First-principles data

At the r²SCAN+rVV10 level, the reaction Si-N + H2 → Si-H + H-N of one molecule with one Si-N bond in Si2N2O in the amorphous state (at one 1.73 Å bond picked as typical, with the attacked Si bonded to 1 O and 3 N, and the leaving N to 3 Si at angles of 86° and 119° to the bond) (remark: this method missed its lab check on reaction energies; a learned potential made the glass; the attacked bond doesn't fully break) shows a ΔGr (T = 25 °C, pi = 1 bar for every gas) of 2.35 eV, a ΔGr (T = 400 °C, pi = 1 bar for every gas) of 2.87 eV and a ΔGr (T = 900 °C, pi = 1 bar for every gas) of 3.57 eV.
According to r²SCAN+rVV10, the reaction Si-H + H2O → Si-OH + H2 of one molecule with one Si-H bond in hydrogenated a-SiC containing 42 atom % H (Si40C44H60 supercell) (at one 1.48 Å bond picked as typical, with the attacked Si bonded to H at 1.48, C at 1.85, C at 1.87 and C at 1.89 Å, and the leaving H to 1 Si) (remark: this method missed its lab check on reaction energies; the glass is a bond-switching model) has a Gibbs energy of reaction ΔrG (25 °C, by-product as a free gas, all partial pressures 1 bar) of -0.90 eV, a Gibbs energy of reaction ΔrG (400 °C, by-product as a free gas, all partial pressures 1 bar) of -0.78 eV and a Gibbs energy of reaction ΔrG (900 °C, by-product as a free gas, all partial pressures 1 bar) of -0.67 eV.
According to r²SCAN+rVV10, the reaction La-O + HF → La-F + H-O of one molecule with one La-O bond in La2Si2O7 in the amorphous state (at one 2.36 Å bond picked for a low transition state and for a low product, with the attacked La bonded to 7 O, and the leaving O to 3 La at angles of 109° and 110° to the bond) (remark: this method missed its lab check on reaction energies; a learned potential made the glass; other bonds change too; the search is unsure in glasses with a metal; the molecule falls apart with no barrier; the attacked bond doesn't fully break) has a ΔGr (T = 25 °C, pi = 1 bar for every gas) of -2.20 eV, a ΔGr (T = 400 °C, pi = 1 bar for every gas) of -1.67 eV and a ΔGr (T = 900 °C, pi = 1 bar for every gas) of -0.98 eV.
At the r²SCAN+rVV10 level, the reaction Si-O + HF → Si-F + H-O of one molecule with one Si-O bond in fluorinated silicate glass (SiOF) containing 7 at.% F (Si36F8O68 cell) (at one 1.62 Å bond picked as typical, with the attacked Si bonded to 4 O, and the leaving O to 2 Si at an angle of 150° to the bond) (remark: this method missed its lab check on reaction energies; the glass is a bond-switching model) shows a ΔGr (T = 25 °C, pi = 1 bar for every gas) of 0.37 eV, a ΔGr (T = 400 °C, pi = 1 bar for every gas) of 0.93 eV and a ΔGr (T = 900 °C, pi = 1 bar for every gas) of 1.66 eV.
According to r²SCAN+rVV10, the reaction Hf-O + CH3OH → Hf-OCH3 + H-O of one molecule with one Hf-O bond in HfO2 in the amorphous state (at one 2.2 Å bond picked as typical, with the attacked Hf bonded to 8 O, and the leaving O to 3 Hf at angles of 103° and 144° to the bond) (remark: this method missed its lab check on reaction energies; a learned potential made the glass; other bonds change too; the search is unsure in glasses with a metal; the attacked bond doesn't fully break) has a ΔGr (T = 25 °C, pi = 1 bar for every gas) of 3.87 eV, a ΔGr (T = 400 °C, pi = 1 bar for every gas) of 4.65 eV and a ΔGr (T = 900 °C, pi = 1 bar for every gas) of 5.66 eV.
At the r²SCAN+rVV10 level, the reaction Si-H + H2O → Si-OH + H2 of one molecule with one Si-H bond in a-SiN:H with 20 at.% H (Si44N62H26 model) (at one 1.49 Å bond picked for a low transition state, with the attacked Si bonded to 1 H and 3 N, and the leaving H to 1 Si) (remark: this method missed its lab check on reaction energies; the glass is a bond-switching model) shows a Gibbs energy of reaction ΔrG (25 °C, by-product as a free gas, all partial pressures 1 bar) of -1.40 eV, a Gibbs energy of reaction ΔrG (400 °C, by-product as a free gas, all partial pressures 1 bar) of -1.27 eV and a Gibbs energy of reaction ΔrG (900 °C, by-product as a free gas, all partial pressures 1 bar) of -1.13 eV.
At the r²SCAN+rVV10 level, the reaction Hf-O + H2O → Hf-OH + H-O of one molecule with one Hf-O bond in Hf2Si2O5N2 in the amorphous state (at one 2.11 Å bond picked as typical, with the attacked Hf bonded to 4 O and 2 N, and the leaving O to 1 Si and 2 Hf at angles of 97° and 100° to the bond) (remark: this method missed its lab check on reaction energies; a learned potential made the glass; other bonds change too; the search is unsure in glasses with a metal; the attacked bond doesn't fully break) shows a ΔGr (T = 25 °C, pi = 1 bar for every gas) of 0.53 eV, a ΔGr (T = 400 °C, pi = 1 bar for every gas) of 1.21 eV and a ΔGr (T = 900 °C, pi = 1 bar for every gas) of 2.09 eV.
According to r²SCAN+rVV10, the reaction Si-N + H2S → Si-SH + H-N of one molecule with one Si-N bond in Si3N4 in the amorphous state (at one 1.74 Å bond picked as typical, with the attacked Si bonded to 4 N, and the leaving N to 3 Si at angles of 109° and 130° to the bond) (remark: this method missed its lab check on reaction energies; a learned potential made the glass; other bonds change too; the attacked bond doesn't fully break) has a ΔGr (T = 25 °C, pi = 1 bar for every gas) of 3.37 eV, a ΔGr (T = 400 °C, pi = 1 bar for every gas) of 4.06 eV and a ΔGr (T = 900 °C, pi = 1 bar for every gas) of 4.95 eV.
According to r²SCAN+rVV10, the reaction Si-O + H2O → Si-OH + H-O of one molecule with one Si-O bond in normal-density amorphous SiO2 generated by bond switching (at one 1.6 Å bond picked as typical, with the attacked Si bonded to 4 O, and the leaving O to 2 Si at an angle of 156° to the bond) (remark: this method missed its lab check on reaction energies; the glass is a bond-switching model) has a ΔGr (T = 25 °C, pi = 1 bar for every gas) of 0.90 eV, a ΔGr (T = 400 °C, pi = 1 bar for every gas) of 1.49 eV and a ΔGr (T = 900 °C, pi = 1 bar for every gas) of 2.23 eV.
At the r²SCAN+rVV10 level, the reaction Si-N + HCl → Si-Cl + H-N of one molecule with one Si-N bond in hydrogenated amorphous silicon carbonitride (a-SiCN:H, 39 at.% H, Si36N22C28H54 cell) (at one 1.77 Å bond picked for a low transition state, with the attacked Si bonded to 1 H, 1 N and 2 C, and the leaving N to 1 H and 2 Si at angles of 114° and 121° to the bond) (remark: this method missed its lab check on reaction energies; the glass is a bond-switching model) shows a ΔGr (T = 25 °C, pi = 1 bar for every gas) of -1.07 eV, a ΔGr (T = 400 °C, pi = 1 bar for every gas) of -0.51 eV and a ΔGr (T = 900 °C, pi = 1 bar for every gas) of 0.21 eV.
According to r²SCAN+rVV10, the reaction Si-C + HF → Si-F + H-C of one molecule with one Si-C bond in hydrogenated amorphous silicon carbonitride (SiCN:H) with 21% H (modelled as Si46N32C26H28) (at one 1.88 Å bond picked as typical, with the attacked Si bonded to 4 C, and the leaving C to 1 H and 3 Si at angles of 92°, 113° and 137° to the bond) (remark: this method missed its lab check on reaction energies; the glass is a bond-switching model; this glass's gap and easiest reactions may be those of defects) has a ΔGr (T = 25 °C, pi = 1 bar for every gas) of 0.74 eV, a ΔGr (T = 400 °C, pi = 1 bar for every gas) of 1.32 eV and a ΔGr (T = 900 °C, pi = 1 bar for every gas) of 2.07 eV.
According to r²SCAN+rVV10, the reaction Al-O + HF → Al-F + H-O of one molecule with one Al-O bond in Al2O3 in the amorphous state (at one 1.85 Å bond picked for a low transition state, with the attacked Al bonded to 5 O, and the leaving O to 3 Al at angles of 92° and 145° to the bond) (remark: this method missed its lab check on reaction energies; a learned potential made the glass; the search is unsure in glasses with a metal; the attacked bond doesn't fully break) has a ΔGr (T = 25 °C, pi = 1 bar for every gas) of -0.13 eV, a ΔGr (T = 400 °C, pi = 1 bar for every gas) of 0.46 eV and a ΔGr (T = 900 °C, pi = 1 bar for every gas) of 1.22 eV.